Relaxed structures from a DFT study of Mn substituting for Al at the coincidence interface of NiAl(110) with N-terminated wurtzite AlN(000-1)

They can include metastable forms and reference structures, such as a clean host or a free molecule. Learned potentials proposed many of the starting structures, and made any amorphous part.

A slab (Al97MnN44Ni54, net moment 11.3 μB), relaxed in r2SCAN with the first 38 atoms held:
196
Lattice="0 8.0993 0 -11.4542 0 0 0 0 35.66" pbc="T T F"
N -9.78 0.406 13.835
N -4.585 1.871 13.835
N -7.696 2.583 13.781
N -10.831 3.317 13.76
N -2.509 4.079 13.802
N -5.62 4.825 13.829
N -8.712 5.543 13.826
N -0.382 6.274 13.809
N -3.549 7.023 13.772
N -6.683 7.758 13.758
N -1.451 1.138 13.863
Al -2.155 5.847 14.304
Al -3.206 0.655 14.429
Al -6.334 1.389 14.372
Al -9.443 2.183 14.405
Al -10.458 5.036 14.375
Al -5.301 6.611 14.374
Al -1.115 2.923 14.454
Al -4.247 3.633 14.496
Al -7.349 4.309 14.469
Al -8.4 7.311 14.474
Al -0.059 8.02 14.504
Ni -9.267 3.592 16.743
Ni -6.362 7.704 16.664
Ni -3.523 7.71 16.779
Al -7.821 1.606 16.923
Al -4.938 1.633 16.898
Al -2.098 1.623 16.938
Ni -6.432 3.643 16.889
Ni -0.684 3.629 16.87
Ni -3.584 3.658 16.941
Ni -9.199 7.661 16.92
Al -10.706 1.596 16.952
Al -10.674 5.668 17.004
Al -7.819 5.661 16.959
Al -4.978 5.652 16.973
Al -2.094 5.662 17.019
Ni -0.631 7.693 16.954
N -6.326 1.444 6.545
N -4.243 3.665 6.54
N -10.492 5.133 6.515
N -0.078 8.073 6.5
N -3.202 0.723 6.624
N -9.449 2.193 6.63
N -1.124 2.918 6.631
N -7.367 4.394 6.619
N -2.157 5.873 6.64
N -5.283 6.605 6.553
N -8.406 7.347 6.626
Al -9.85 0.406 6.948
Al -1.402 1.105 6.947
Al -4.622 1.937 6.92
Al -5.57 4.858 6.919
Al -0.35 6.332 6.904
Al -6.605 7.797 6.928
Al -7.655 2.588 6.961
Al -10.818 3.434 6.965
Al -2.547 4.087 6.974
Al -8.801 5.558 6.952
Al -3.589 7.039 6.977
N -9.772 0.399 8.892
N -1.465 1.147 8.892
N -4.56 1.859 8.895
N -7.714 2.622 8.901
N -10.828 3.327 8.91
N -2.482 4.088 8.911
N -5.63 4.804 8.892
N -8.729 5.556 8.896
N -0.418 6.29 8.902
N -3.518 7.028 8.921
N -6.675 7.758 8.903
Al -3.197 0.696 9.441
Al -6.317 1.422 9.38
Al -9.447 2.153 9.433
Al -1.122 2.893 9.439
Al -4.247 3.627 9.395
Al -7.361 4.376 9.434
Al -10.489 5.109 9.389
Al -2.142 5.844 9.442
Al -5.292 6.57 9.38
Al -8.406 7.314 9.431
Al -0.08 8.052 9.394
N -6.322 1.446 11.326
N -9.449 2.172 11.346
N -4.25 3.654 11.337
N -10.48 5.123 11.338
N -5.29 6.594 11.326
N -8.425 7.332 11.349
N -0.082 8.081 11.344
N -3.198 0.718 11.366
N -1.13 2.911 11.352
N -7.366 4.388 11.355
N -2.156 5.861 11.37
Al -6.671 7.783 11.837
Al -9.792 0.419 11.903
Al -1.453 1.159 11.92
Al -4.584 1.901 11.886
Al -7.701 2.623 11.862
Al -10.831 3.359 11.855
Al -2.51 4.093 11.882
Al -5.62 4.839 11.889
Al -8.735 5.573 11.894
Al -0.396 6.315 11.871
Al -3.549 7.051 11.851
Ni -9.242 1.586 18.946
Ni -6.389 1.63 18.949
Al -10.67 3.629 18.894
Al -7.842 3.628 18.891
Al -4.98 3.641 18.931
Al -2.096 3.642 18.926
Al -10.67 7.684 18.94
Al -7.79 7.687 18.892
Al -4.975 7.698 18.855
Al -2.121 7.695 18.911
Ni -3.547 1.633 18.977
Ni -0.671 1.609 18.972
Ni -6.405 5.649 19.004
Ni -9.225 5.662 18.997
Ni -3.559 5.671 18.974
Ni -0.65 5.666 18.976
Ni -9.251 3.634 20.934
Ni -0.657 3.638 20.937
Ni -6.389 7.689 20.928
Ni -3.542 7.691 20.934
Al -10.682 1.614 20.963
Al -7.824 1.61 20.959
Al -4.968 1.613 20.962
Al -2.098 1.615 20.973
Ni -6.406 3.639 20.968
Ni -3.533 3.643 20.966
Al -10.682 5.66 20.989
Al -7.829 5.663 21
Al -4.964 5.668 20.983
Al -2.094 5.666 20.981
Ni -9.243 7.687 20.972
Ni -0.668 7.69 20.959
Ni -9.258 1.599 22.976
Ni -6.394 1.62 22.966
Ni -3.539 1.619 22.972
Ni -0.651 1.604 22.987
Al -10.68 3.637 22.992
Al -7.845 3.635 22.987
Al -4.972 3.638 22.982
Al -2.074 3.642 22.984
Ni -6.395 5.647 22.999
Ni -9.269 5.669 23.035
Ni -3.531 5.655 22.991
Ni -0.646 5.67 23.021
Al -10.683 7.686 22.994
Al -7.81 7.687 22.994
Al -4.97 7.688 22.985
Al -2.105 7.685 22.989
Al -10.678 1.633 25.033
Al -7.815 1.61 24.984
Al -4.985 1.62 25.004
Al -2.114 1.612 24.952
Ni -9.236 3.638 25.028
Ni -6.429 3.647 25.017
Ni -3.544 3.646 24.974
Ni -0.633 3.64 25.032
Al -7.818 5.672 25.015
Al -4.977 5.675 25.01
Al -2.103 5.678 24.995
Ni -9.247 7.686 25.01
Ni -3.569 7.695 25.03
Ni -0.63 7.691 25.017
Al -10.676 5.643 25.106
Ni -6.396 7.696 25.053
Ni -9.246 1.614 26.937
Ni -0.74 1.659 26.929
Ni -3.521 1.609 26.968
Ni -6.418 1.668 27.02
Al -4.943 3.661 26.967
Al -2.125 3.664 26.959
Ni -9.156 5.699 27.036
Ni -6.426 5.673 27.03
Ni -3.554 5.715 27.004
Ni -0.728 5.664 27.024
Al -2.074 7.706 26.986
Al -7.912 3.576 27.138
Ni -10.605 3.666 27.116
Al -7.841 7.746 27.106
Al -5.037 7.718 27.129
Mn -10.62 7.702 27.166
Al -10.784 1.781 28.817
Ni -6.19 3.726 28.892
Ni -3.505 3.678 28.916
Ni -0.835 3.682 28.867
Al -10.688 5.548 28.936
Ni -3.463 7.728 28.914
Ni -0.771 7.728 28.94
Al -4.924 1.65 29.023
Al -7.877 5.426 29.06
Al -4.919 5.723 29.099
Al -2.131 1.65 29.159
Al -2.121 5.705 29.178

A slab (Al97MnN44Ni54, net moment 9.3 μB), relaxed in r2SCAN with the first 38 atoms held:
196
Lattice="0 8.0993 0 -11.4542 0 0 0 0 35.66" pbc="T T F"
N -9.78 0.406 13.835
N -4.585 1.871 13.835
N -7.696 2.583 13.781
N -10.831 3.317 13.76
N -2.509 4.079 13.802
N -5.62 4.825 13.829
N -8.712 5.543 13.826
N -0.382 6.274 13.809
N -3.549 7.023 13.772
N -6.683 7.758 13.758
N -1.451 1.138 13.863
Al -2.155 5.847 14.304
Al -3.206 0.655 14.429
Al -6.334 1.389 14.372
Al -9.443 2.183 14.405
Al -10.458 5.036 14.375
Al -5.301 6.611 14.374
Al -1.115 2.923 14.454
Al -4.247 3.633 14.496
Al -7.349 4.309 14.469
Al -8.4 7.311 14.474
Al -0.059 8.02 14.504
Ni -9.267 3.592 16.743
Ni -6.362 7.704 16.664
Ni -3.523 7.71 16.779
Al -7.821 1.606 16.923
Al -4.938 1.633 16.898
Al -2.098 1.623 16.938
Ni -6.432 3.643 16.889
Ni -0.684 3.629 16.87
Ni -3.584 3.658 16.941
Ni -9.199 7.661 16.92
Al -10.706 1.596 16.952
Al -10.674 5.668 17.004
Al -7.819 5.661 16.959
Al -4.978 5.652 16.973
Al -2.094 5.662 17.019
Ni -0.631 7.693 16.954
Mn -1.822 7.551 5.221
N -3.112 0.625 6.373
N -2.152 5.952 6.416
N -0.192 8.054 6.386
N -6.291 1.431 6.507
N -9.47 2.172 6.608
N -1.122 2.956 6.593
N -4.214 3.643 6.598
N -7.377 4.367 6.615
N -10.493 5.149 6.563
N -5.295 6.586 6.585
N -8.43 7.346 6.607
Al -4.534 1.797 6.843
Al -9.91 0.383 6.892
Al -7.649 2.55 6.94
Al -2.433 4.173 6.9
Al -6.615 7.792 6.922
Al -1.457 1.239 7.033
Al -10.862 3.428 6.951
Al -5.61 4.865 6.972
Al -8.797 5.55 6.974
Al -0.38 6.28 7.018
Al -3.6 7.032 7.033
N -9.81 0.39 8.843
N -4.531 1.863 8.838
N -1.453 1.137 8.934
N -7.713 2.607 8.882
N -10.808 3.335 8.921
N -2.505 4.122 8.876
N -5.621 4.779 8.903
N -8.714 5.558 8.908
N -0.417 6.3 8.94
N -3.532 7.034 8.948
N -6.681 7.763 8.9
Al -3.191 0.694 9.449
Al -6.296 1.426 9.351
Al -9.452 2.146 9.415
Al -1.123 2.916 9.389
Al -4.228 3.617 9.412
Al -7.364 4.358 9.437
Al -10.476 5.105 9.402
Al -5.3 6.566 9.383
Al -8.414 7.324 9.419
Al -2.16 5.854 9.455
Al -0.089 8.057 9.454
N -6.312 1.448 11.31
N -9.445 2.161 11.335
N -1.133 2.922 11.334
N -4.247 3.649 11.342
N -10.475 5.125 11.347
N -5.299 6.588 11.328
N -8.429 7.339 11.341
N -3.204 0.721 11.371
N -7.366 4.381 11.354
N -2.157 5.863 11.379
N -0.078 8.083 11.372
Al -10.832 3.357 11.842
Al -3.555 7.052 11.85
Al -6.672 7.786 11.829
Al -9.789 0.42 11.916
Al -1.456 1.172 11.915
Al -4.584 1.9 11.895
Al -7.699 2.616 11.857
Al -2.506 4.094 11.884
Al -5.621 4.834 11.891
Al -8.732 5.575 11.892
Al -0.395 6.312 11.879
Ni -9.24 1.586 18.949
Al -10.67 3.628 18.892
Al -7.84 3.628 18.891
Al -4.98 3.64 18.932
Al -2.098 3.641 18.925
Al -10.669 7.685 18.941
Al -7.79 7.687 18.893
Al -4.976 7.699 18.853
Al -2.121 7.695 18.911
Ni -6.389 1.63 18.951
Ni -3.548 1.632 18.979
Ni -0.671 1.609 18.975
Ni -6.404 5.65 19.002
Ni -9.223 5.661 18.995
Ni -3.561 5.671 18.97
Ni -0.651 5.666 18.973
Ni -9.249 3.633 20.929
Ni -0.656 3.636 20.931
Ni -6.388 7.689 20.927
Ni -3.546 7.692 20.929
Al -10.681 1.613 20.965
Al -7.823 1.609 20.965
Al -4.968 1.613 20.968
Al -2.101 1.614 20.976
Ni -6.406 3.637 20.971
Ni -3.535 3.641 20.969
Al -10.68 5.66 20.984
Al -7.826 5.663 20.997
Al -4.966 5.666 20.984
Al -2.097 5.665 20.975
Ni -9.24 7.687 20.976
Ni -0.667 7.692 20.962
Ni -9.258 1.597 22.985
Ni -6.393 1.617 22.973
Ni -3.541 1.619 22.99
Ni -0.652 1.602 22.991
Al -10.678 3.635 22.98
Al -7.843 3.632 22.989
Al -4.973 3.636 22.99
Al -2.074 3.639 22.978
Ni -6.401 5.644 23.005
Ni -9.261 5.672 23.027
Ni -3.533 5.652 22.986
Ni -0.648 5.671 23.003
Al -10.682 7.686 22.995
Al -7.81 7.686 22.999
Al -4.971 7.686 22.983
Al -2.108 7.685 22.981
Al -10.693 1.649 25.041
Al -7.812 1.607 24.99
Al -4.974 1.621 25.028
Al -2.107 1.61 24.97
Ni -9.235 3.632 25.016
Ni -6.434 3.647 25.028
Ni -3.529 3.64 24.976
Ni -0.642 3.636 25.013
Al -7.824 5.672 25.031
Al -4.978 5.671 25.005
Al -2.096 5.675 24.983
Ni -9.259 7.69 25.031
Ni -6.392 7.695 25.049
Ni -3.563 7.694 25.015
Ni -0.636 7.692 25.009
Al -10.671 5.624 25.065
Ni -9.248 1.582 26.935
Ni -3.488 1.612 27.011
Ni -0.743 1.626 26.974
Ni -6.426 1.672 27.029
Al -4.934 3.662 26.963
Al -2.095 3.657 26.961
Ni -9.203 5.717 27.048
Ni -6.421 5.675 27.046
Ni -3.539 5.705 26.965
Ni -0.683 5.685 26.984
Al -2.092 7.702 26.984
Al -7.939 3.574 27.141
Ni -10.621 3.65 27.097
Al -10.646 7.697 27.083
Al -7.82 7.735 27.108
Al -5.023 7.719 27.109
Al -10.765 1.836 28.818
Ni -6.198 3.74 28.886
Ni -3.509 3.713 28.88
Ni -0.832 3.693 28.88
Ni -3.492 7.747 28.89
Ni -0.69 7.741 28.871
Al -4.885 1.681 29.016
Al -10.724 5.525 28.963
Al -7.89 5.436 29.056
Al -4.877 5.724 29.09
Al -2.097 5.732 29.142

A slab (Al97MnN44Ni54, net moment 11.8 μB), relaxed in r2SCAN with the first 38 atoms held:
196
Lattice="0 8.0993 0 -11.4542 0 0 0 0 35.66" pbc="T T F"
N -9.78 0.406 13.835
N -4.585 1.871 13.835
N -7.696 2.583 13.781
N -10.831 3.317 13.76
N -2.509 4.079 13.802
N -5.62 4.825 13.829
N -8.712 5.543 13.826
N -0.382 6.274 13.809
N -3.549 7.023 13.772
N -6.683 7.758 13.758
N -1.451 1.138 13.863
Al -2.155 5.847 14.304
Al -3.206 0.655 14.429
Al -6.334 1.389 14.372
Al -9.443 2.183 14.405
Al -10.458 5.036 14.375
Al -5.301 6.611 14.374
Al -1.115 2.923 14.454
Al -4.247 3.633 14.496
Al -7.349 4.309 14.469
Al -8.4 7.311 14.474
Al -0.059 8.02 14.504
Ni -9.267 3.592 16.743
Ni -6.362 7.704 16.664
Ni -3.523 7.71 16.779
Al -7.821 1.606 16.923
Al -4.938 1.633 16.898
Al -2.098 1.623 16.938
Ni -6.432 3.643 16.889
Ni -0.684 3.629 16.87
Ni -3.584 3.658 16.941
Ni -9.199 7.661 16.92
Al -10.706 1.596 16.952
Al -10.674 5.668 17.004
Al -7.819 5.661 16.959
Al -4.978 5.652 16.973
Al -2.094 5.662 17.019
Ni -0.631 7.693 16.954
N -6.326 1.444 6.546
N -4.243 3.665 6.541
N -10.491 5.133 6.516
N -0.078 8.073 6.501
N -3.202 0.723 6.624
N -9.449 2.194 6.63
N -1.124 2.918 6.631
N -7.367 4.394 6.619
N -2.156 5.873 6.639
N -5.283 6.605 6.552
N -8.406 7.347 6.626
Al -9.85 0.407 6.949
Al -1.403 1.105 6.947
Al -4.621 1.936 6.921
Al -5.57 4.859 6.919
Al -0.35 6.331 6.904
Al -6.606 7.796 6.928
Al -7.655 2.588 6.962
Al -10.818 3.434 6.966
Al -2.547 4.088 6.974
Al -8.801 5.559 6.953
Al -3.589 7.039 6.976
N -9.772 0.4 8.893
N -1.465 1.147 8.892
N -4.56 1.859 8.895
N -7.714 2.622 8.902
N -10.828 3.327 8.91
N -2.482 4.087 8.911
N -5.63 4.804 8.892
N -8.729 5.556 8.896
N -0.418 6.29 8.902
N -3.518 7.028 8.92
N -6.675 7.759 8.903
Al -3.197 0.696 9.441
Al -6.317 1.422 9.38
Al -9.447 2.153 9.433
Al -1.122 2.892 9.439
Al -4.247 3.627 9.395
Al -7.361 4.376 9.435
Al -10.489 5.109 9.389
Al -2.142 5.844 9.442
Al -5.292 6.57 9.38
Al -8.406 7.314 9.431
Al -0.08 8.052 9.394
N -6.322 1.446 11.326
N -9.449 2.172 11.346
N -4.25 3.654 11.337
N -10.48 5.123 11.338
N -5.29 6.594 11.326
N -8.424 7.333 11.349
N -0.082 8.081 11.344
N -3.198 0.718 11.365
N -1.13 2.911 11.353
N -7.366 4.388 11.355
N -2.156 5.861 11.37
Al -6.671 7.782 11.837
Al -9.792 0.419 11.903
Al -1.453 1.159 11.92
Al -4.584 1.901 11.886
Al -7.701 2.623 11.862
Al -10.831 3.359 11.855
Al -2.51 4.093 11.883
Al -5.62 4.838 11.889
Al -8.735 5.573 11.894
Al -0.396 6.315 11.871
Al -3.549 7.052 11.851
Ni -9.239 1.586 18.948
Ni -6.39 1.629 18.949
Al -10.67 3.628 18.893
Al -7.841 3.628 18.89
Al -4.981 3.64 18.932
Al -2.097 3.641 18.926
Al -10.668 7.684 18.94
Al -7.79 7.686 18.892
Al -4.977 7.698 18.854
Al -2.121 7.695 18.911
Ni -3.549 1.633 18.979
Ni -0.671 1.609 18.974
Ni -6.404 5.648 19.003
Ni -9.223 5.66 18.997
Ni -3.561 5.671 18.973
Ni -0.65 5.666 18.977
Ni -9.247 3.633 20.93
Ni -0.655 3.637 20.937
Ni -6.39 7.688 20.926
Ni -3.546 7.691 20.931
Al -10.678 1.613 20.961
Al -7.822 1.609 20.963
Al -4.971 1.613 20.966
Al -2.1 1.615 20.973
Ni -6.408 3.638 20.971
Ni -3.535 3.642 20.968
Al -10.678 5.66 20.985
Al -7.827 5.663 21
Al -4.968 5.667 20.985
Al -2.095 5.666 20.977
Ni -9.238 7.686 20.974
Ni -0.666 7.69 20.959
Ni -9.252 1.604 22.977
Ni -6.398 1.625 22.971
Ni -3.543 1.619 22.976
Ni -0.648 1.603 22.978
Al -10.674 3.639 22.987
Al -7.844 3.637 22.995
Al -4.976 3.639 22.991
Al -2.071 3.64 22.981
Ni -6.401 5.649 23.005
Ni -9.263 5.674 23.03
Ni -3.532 5.654 22.984
Ni -0.645 5.673 23.008
Al -10.677 7.688 22.993
Al -7.811 7.69 23.004
Al -4.976 7.688 22.985
Al -2.108 7.686 22.982
Al -2.108 1.608 24.948
Al -10.676 1.644 25.014
Al -7.816 1.609 24.997
Al -4.988 1.62 25.009
Ni -9.232 3.641 25.045
Ni -6.441 3.649 25.041
Ni -3.528 3.64 24.972
Ni -0.627 3.638 25.031
Al -7.823 5.674 25.025
Al -4.973 5.669 25.007
Al -2.103 5.676 24.981
Ni -9.261 7.686 25.044
Ni -3.574 7.695 25.023
Ni -0.628 7.688 25.009
Al -10.672 5.628 25.08
Ni -6.395 7.693 25.066
Ni -9.27 1.59 26.942
Ni -0.716 1.623 26.92
Ni -3.508 1.601 26.969
Ni -6.423 1.664 27.036
Al -4.917 3.649 26.953
Al -2.096 3.655 26.957
Ni -6.416 5.65 27.028
Ni -3.541 5.704 26.998
Ni -0.714 5.685 26.993
Al -2.092 7.698 26.97
Ni -10.615 3.655 27.124
Ni -9.188 5.7 27.056
Al -10.639 7.689 27.11
Al -7.829 7.738 27.108
Al -5.034 7.706 27.128
Al -7.945 3.579 27.193
Al -10.786 1.795 28.831
Ni -6.162 3.69 28.857
Ni -3.481 3.655 28.907
Ni -0.838 3.667 28.882
Al -10.738 5.532 28.925
Ni -3.458 7.714 28.907
Ni -0.744 7.72 28.891
Al -4.906 1.628 29.027
Mn -7.819 5.542 29.112
Al -4.901 5.697 29.099
Al -2.114 1.627 29.158
Al -2.111 5.7 29.16

A slab (Al97MnN44Ni54, net moment 11.9 μB), relaxed in r2SCAN with the first 38 atoms held:
196
Lattice="0 8.0993 0 -11.4542 0 0 0 0 35.66" pbc="T T F"
N -9.78 0.406 13.835
N -4.585 1.871 13.835
N -7.696 2.583 13.781
N -10.831 3.317 13.76
N -2.509 4.079 13.802
N -5.62 4.825 13.829
N -8.712 5.543 13.826
N -0.382 6.274 13.809
N -3.549 7.023 13.772
N -6.683 7.758 13.758
N -1.451 1.138 13.863
Al -2.155 5.847 14.304
Al -3.206 0.655 14.429
Al -6.334 1.389 14.372
Al -9.443 2.183 14.405
Al -10.458 5.036 14.375
Al -5.301 6.611 14.374
Al -1.115 2.923 14.454
Al -4.247 3.633 14.496
Al -7.349 4.309 14.469
Al -8.4 7.311 14.474
Al -0.059 8.02 14.504
Ni -9.267 3.592 16.743
Ni -6.362 7.704 16.664
Ni -3.523 7.71 16.779
Al -7.821 1.606 16.923
Al -4.938 1.633 16.898
Al -2.098 1.623 16.938
Ni -6.432 3.643 16.889
Ni -0.684 3.629 16.87
Ni -3.584 3.658 16.941
Ni -9.199 7.661 16.92
Al -10.706 1.596 16.952
Al -10.674 5.668 17.004
Al -7.819 5.661 16.959
Al -4.978 5.652 16.973
Al -2.094 5.662 17.019
Ni -0.631 7.693 16.954
N -6.326 1.444 6.546
N -4.242 3.665 6.541
N -10.492 5.133 6.516
N -0.078 8.073 6.5
N -3.202 0.723 6.624
N -9.449 2.194 6.629
N -1.124 2.918 6.631
N -7.367 4.394 6.619
N -2.156 5.873 6.64
N -5.283 6.605 6.553
N -8.406 7.347 6.626
Al -9.85 0.406 6.948
Al -1.402 1.105 6.947
Al -4.622 1.937 6.921
Al -5.57 4.858 6.919
Al -0.351 6.332 6.905
Al -6.605 7.797 6.928
Al -7.655 2.588 6.961
Al -10.818 3.434 6.965
Al -2.547 4.087 6.974
Al -8.8 5.558 6.953
Al -3.589 7.039 6.977
N -9.772 0.4 8.892
N -1.465 1.147 8.892
N -4.56 1.859 8.894
N -7.714 2.622 8.901
N -10.828 3.327 8.91
N -2.482 4.087 8.912
N -5.63 4.804 8.892
N -8.729 5.556 8.896
N -0.418 6.29 8.902
N -3.518 7.028 8.921
N -6.676 7.759 8.904
Al -3.197 0.696 9.441
Al -6.317 1.422 9.38
Al -9.447 2.153 9.433
Al -1.122 2.892 9.439
Al -4.247 3.627 9.395
Al -7.361 4.376 9.434
Al -10.489 5.109 9.389
Al -2.142 5.844 9.442
Al -5.292 6.57 9.38
Al -8.406 7.314 9.431
Al -0.08 8.052 9.394
N -6.322 1.446 11.326
N -9.449 2.172 11.346
N -4.25 3.654 11.337
N -10.48 5.123 11.338
N -5.29 6.594 11.326
N -8.425 7.333 11.349
N -0.082 8.081 11.344
N -3.198 0.718 11.366
N -1.13 2.911 11.353
N -7.366 4.388 11.355
N -2.156 5.861 11.37
Al -6.671 7.783 11.837
Al -9.792 0.419 11.903
Al -1.453 1.159 11.92
Al -4.585 1.901 11.886
Al -7.701 2.623 11.862
Al -10.831 3.36 11.855
Al -2.51 4.093 11.882
Al -5.62 4.838 11.889
Al -8.735 5.573 11.894
Al -0.396 6.315 11.871
Al -3.549 7.052 11.851
Ni -9.24 1.587 18.945
Ni -6.388 1.63 18.95
Al -10.67 3.629 18.892
Al -7.84 3.629 18.89
Al -4.98 3.64 18.932
Al -2.098 3.642 18.925
Al -10.669 7.685 18.941
Al -7.789 7.687 18.893
Al -4.976 7.699 18.854
Al -2.122 7.695 18.91
Ni -3.548 1.633 18.98
Ni -0.672 1.61 18.973
Ni -6.402 5.65 19.003
Ni -9.223 5.663 18.997
Ni -3.56 5.671 18.973
Ni -0.652 5.667 18.977
Ni -9.249 3.633 20.928
Ni -0.659 3.638 20.932
Ni -6.386 7.689 20.928
Ni -3.545 7.69 20.933
Al -10.682 1.613 20.961
Al -7.821 1.61 20.96
Al -4.966 1.614 20.968
Al -2.102 1.615 20.973
Ni -6.403 3.638 20.97
Ni -3.534 3.643 20.969
Al -10.681 5.661 20.986
Al -7.827 5.663 20.999
Al -4.965 5.667 20.985
Al -2.096 5.666 20.98
Ni -9.24 7.688 20.975
Ni -0.671 7.69 20.959
Ni -9.255 1.596 22.971
Ni -6.392 1.621 22.972
Ni -3.536 1.62 22.987
Ni -0.661 1.602 22.979
Al -10.68 3.636 22.979
Al -7.842 3.635 22.984
Al -4.972 3.639 22.991
Al -2.074 3.642 22.986
Ni -6.395 5.648 23.003
Ni -9.266 5.673 23.03
Ni -3.532 5.655 22.993
Ni -0.65 5.67 23.013
Al -10.685 7.686 22.991
Al -7.81 7.688 22.998
Al -4.971 7.689 22.987
Al -2.106 7.686 22.991
Al -10.689 1.646 25
Al -7.816 1.61 24.984
Al -4.984 1.626 25.016
Al -2.092 1.617 24.978
Ni -9.236 3.637 25.011
Ni -3.537 3.646 24.981
Ni -0.627 3.646 25.029
Ni -6.441 3.65 25.03
Al -7.821 5.677 25.015
Al -4.977 5.676 25.017
Al -2.098 5.681 24.996
Ni -9.264 7.689 25.031
Ni -3.569 7.703 25.027
Ni -0.623 7.689 25.025
Al -10.673 5.632 25.08
Ni -6.396 7.699 25.056
Ni -9.275 1.599 26.893
Al -2.107 3.668 26.947
Ni -3.51 1.616 26.977
Ni -6.434 1.672 27.031
Ni -0.658 1.653 26.985
Al -4.943 3.665 26.97
Ni -9.176 5.729 27.021
Ni -6.444 5.673 27.039
Ni -3.545 5.718 27.003
Ni -0.69 5.7 27.019
Al -2.092 7.716 26.971
Al -7.949 3.572 27.147
Ni -10.602 3.68 27.103
Al -10.637 7.71 27.129
Al -5.038 7.721 27.128
Al -7.83 7.752 27.109
Ni -6.207 3.725 28.886
Ni -3.499 3.676 28.905
Ni -0.851 3.703 28.854
Ni -3.466 7.732 28.909
Ni -0.773 7.699 28.888
Al -4.914 1.659 29.026
Mn -10.661 1.838 28.975
Al -10.668 5.503 28.955
Al -2.091 1.645 29.145
Al -7.899 5.425 29.063
Al -4.916 5.714 29.096
Al -2.117 5.709 29.17
